Computed values

| Compound | Space group | Functional | E_f [eV/atom] |
|---|---|---|---|
| YNiSi2 | Cmcm | r²SCAN | -0.87 |
| BaMg2Se2S | Cmc21 | r²SCAN | -1.74 |
| Y2Ir | Pnma | r²SCAN | -0.74 |
| LaReH10 | P-6m2 | r²SCAN | -0.24 |